Calculated properties

Calculations on Be6SiO8 in I-42m (temperature: 300) with r2SCAN meta-GGA yield a lattice thermal conductivity κ$_L$ in the c direction at 300 K from the phonon BTE with the r2SCAN functional of 96.24 W/(m K).
Calculations on Co2 Ge1 Y1 in #62 (double counting: fixed, bands: r2scan, kelvin: 600) with r2SCAN+DMFT at 600 K with a fixed double counting, paramagnetic, with an assumed rate for phonons (remark: with mostly assumed scattering) yield an electrical resistivity at 600 K from dynamical mean-field theory of 105 μΩ cm.